DFT results

## first transition state in the aqueous cleavage of the Si-Si bond of SiH(OH)2-SiH3 (a cluster model of silicon) by water, 3 further explicit waters, in pure water, direct path with no adduct; at this point: Si-O forms, Si-Si breaks and H transfer
B3LYP-D4/C-PCM results
Si-Si bond distance (bond to the leaving group): 3.096 Å
magnitude of the imaginary vibrational frequency: 129 1/cm
silicon–oxygen separation along the forming bond: 1.698 Å
angle between the incoming and leaving groups at the reaction center: 174 °